Q: What does r2SCAN + spin-orbit coupling give for triclinic C16H12O5 (space group P-1, #2)?
A: The valence spin splitting is 0.00 meV, the valence spin splitting coefficient α is 0.00 eV Å, the conduction spin splitting is 0.00 meV and the conduction spin splitting coefficient α is 0.00 eV Å.

Task: estimate the HSE06 result for Li3CeU2Se6 (space group C2/m).
Answer: calculated band gap 0.8 eV

Task: estimate the r²SCAN result for Sc2CuAg (space group P4/mmm).
Answer: colour CIELAB (L*) 68, colour CIELAB (a*) 11, colour CIELAB (b*) 7 and colour CIELAB (C*) 13

Q: What does r2SCAN+rVV10 give for Na2MnZr2Se6 (space group C2/m)?
A: The volume is 24 Å³ per atom.